| Compound | Space group | Case | experiment | Method | Remark | Result |
|---|---|---|---|---|---|---|
| Cu2GeSeS2 | Cc | temperature: 300 | - | Boltzmann equation in the hybrid HSE06 | - | mean lattice thermal conductivity at 300 K by the Boltzmann equation in HSE06 2.28 W/(m K); lattice thermal conductivity in HSE06 at 300 K in the worst direction 2.03 W/(m K); ratio of the best direction's lattice thermal conductivity to the worst's at 300 K by the Boltzmann equation in HSE06 1.32; mean width of the phonons, as a share of their frequency, at 300 K by the Boltzmann equation in HSE06 4.29 %; share of the lattice thermal conductivity that is tunnelling between modes at 300 K by the Boltzmann equation in HSE06 7.44 % |
| Cu2ZnGeTe3S | Cm | temperature: 300 | - | Boltzmann equation in the hybrid HSE06 | - | mean lattice thermal conductivity at 300 K by the Boltzmann equation in HSE06 5.49 W/(m K); lattice thermal conductivity in its worst direction at 300 K by the Boltzmann equation in HSE06 4.79 W/(m K); ratio of the best direction's lattice thermal conductivity to the worst's at 300 K by the Boltzmann equation in HSE06 1.24; mean width of the phonons, as a share of their frequency, at 300 K by the Boltzmann equation in HSE06 1.72 %; share of the lattice thermal conductivity that is tunnelling between modes at 300 K by the Boltzmann equation in HSE06 1.43 % |
| clinopyroxene MgGeO3 | - | temperature: 300 | - | Boltzmann equation in the hybrid HSE06 | - | mean lattice thermal conductivity at 300 K by the Boltzmann equation in HSE06 10.87 W/(m K); lattice thermal conductivity in its worst direction at 300 K by the Boltzmann equation in HSE06 8.26 W/(m K); ratio of the best direction's lattice thermal conductivity to the worst's at 300 K by the Boltzmann equation in HSE06 1.92; mean width of the phonons, as a share of their frequency, at 300 K by the Boltzmann equation in HSE06 1.23 %; share of the lattice thermal conductivity that is tunnelling between modes at 300 K by the Boltzmann equation in HSE06 4.74 % |
| Hf2(CN2)N2 | P-3m1, no. 164 | temperature: 300 | - | Boltzmann equation in the hybrid HSE06 | - | mean lattice thermal conductivity at 300 K by the Boltzmann equation in HSE06 3.31 W/(m K); lattice thermal conductivity in its worst direction at 300 K by the Boltzmann equation in HSE06 3.30 W/(m K); ratio of the best direction's lattice thermal conductivity to the worst's at 300 K by the Boltzmann equation in HSE06 1.00; mean width of the phonons, as a share of their frequency, at 300 K by the Boltzmann equation in HSE06 4.34 %; share of the lattice thermal conductivity that is tunnelling between modes at 300 K by the Boltzmann equation in HSE06 8.77 % |
| Sr3Al2N4 | Pnna, no. 52 | temperature: 300 | - | Boltzmann equation in the hybrid HSE06 | - | mean lattice thermal conductivity at 300 K by the Boltzmann equation in HSE06 3.71 W/(m K); lattice thermal conductivity in its worst direction at 300 K by the Boltzmann equation in HSE06 2.54 W/(m K); ratio of the best direction's lattice thermal conductivity to the worst's at 300 K by the Boltzmann equation in HSE06 2.32; mean width of the phonons, as a share of their frequency, at 300 K by the Boltzmann equation in HSE06 1.84 %; share of the lattice thermal conductivity that is tunnelling between modes at 300 K by the Boltzmann equation in HSE06 15.04 % |
| ordered Mg0.5Cd0.25Zn0.25Se | I-42m, no. 121 | temperature: 300 | - | Boltzmann equation in the hybrid HSE06 | - | mean lattice thermal conductivity at 300 K by the Boltzmann equation in HSE06 7.96 W/(m K); lattice thermal conductivity in its worst direction at 300 K by the Boltzmann equation in HSE06 6.82 W/(m K); ratio of the best direction's lattice thermal conductivity to the worst's at 300 K by the Boltzmann equation in HSE06 1.25; mean width of the phonons, as a share of their frequency, at 300 K by the Boltzmann equation in HSE06 0.87 %; share of the lattice thermal conductivity that is tunnelling between modes at 300 K by the Boltzmann equation in HSE06 1.12 % |
| Sc2GeTe4 | C2/m | temperature: 300 | - | Boltzmann equation in the hybrid HSE06 | - | mean lattice thermal conductivity at 300 K by the Boltzmann equation in HSE06 1.09 W/(m K); lattice thermal conductivity in its worst direction at 300 K by the Boltzmann equation in HSE06 0.81 W/(m K); ratio of the best direction's lattice thermal conductivity to the worst's at 300 K by the Boltzmann equation in HSE06 1.77; mean width of the phonons, as a share of their frequency, in HSE06 at 300 K 6.2 %; share of the lattice thermal conductivity that is tunnelling between modes at 300 K by the Boltzmann equation in HSE06 18.28 % |
| Mg2InSbN4 | Pc, no. 7 | temperature: 300 | - | Boltzmann equation in the hybrid HSE06 | - | mean lattice thermal conductivity at 300 K by the Boltzmann equation in HSE06 39.13 W/(m K); lattice thermal conductivity in HSE06 at 300 K in the worst direction 35.16 W/(m K); ratio of the best direction's lattice thermal conductivity to the worst's at 300 K by the Boltzmann equation in HSE06 1.23; mean width of the phonons, as a share of their frequency, at 300 K by the Boltzmann equation in HSE06 0.43 %; share of the lattice thermal conductivity that is tunnelling between modes at 300 K by the Boltzmann equation in HSE06 0.27 % |
| ordered Hg0.75Cd0.25Te | P-43m, no. 215 | temperature: 300 | - | Boltzmann equation in the hybrid HSE06 | k-mesh untested | mean lattice thermal conductivity at 300 K by the Boltzmann equation in HSE06 1.10 W/(m K); lattice thermal conductivity in its worst direction at 300 K by the Boltzmann equation in HSE06 1.10 W/(m K); ratio of the best direction's lattice thermal conductivity to the worst's at 300 K by the Boltzmann equation in HSE06 1.00 |
| GdTiTaO6 | P312, no. 149 | temperature: 300 | - | Boltzmann equation in the hybrid HSE06 | without scattering by spins | mean lattice thermal conductivity at 300 K by the Boltzmann equation in HSE06 3.04 W/(m K); lattice thermal conductivity in its worst direction at 300 K by the Boltzmann equation in HSE06 2.32 W/(m K); ratio of the best direction's lattice thermal conductivity to the worst's at 300 K by the Boltzmann equation in HSE06 1.47 |
| tetragonal SrWO4 | - | temperature: 300 | thermal conductivity = 3 W/(m K) (single crystal, 298 K) | Boltzmann equation in the hybrid HSE06 | - | mean lattice thermal conductivity at 300 K by the Boltzmann equation in HSE06 2.57 W/(m K); lattice thermal conductivity in its worst direction at 300 K by the Boltzmann equation in HSE06 2.50 W/(m K); ratio of the best direction's lattice thermal conductivity to the worst's at 300 K by the Boltzmann equation in HSE06 1.04; mean width of the phonons, as a share of their frequency, at 300 K by the Boltzmann equation in HSE06 2.43 %; share of the lattice thermal conductivity that is tunnelling between modes at 300 K by the Boltzmann equation in HSE06 9.66 % |
| ZrMoN2 | P63/mmc | temperature: 300 | - | Boltzmann equation in the hybrid HSE06 | without scattering by electrons; metallic, and in good metals electrons carry most of the heat; the lattice part leaves out scattering by electrons, so may be too high | mean lattice thermal conductivity at 300 K by the Boltzmann equation in HSE06 36.11 W/(m K); lattice thermal conductivity in HSE06 at 300 K in the worst direction 15.2 W/(m K); ratio of the best direction's lattice thermal conductivity to the worst's at 300 K by the Boltzmann equation in HSE06 3.06 |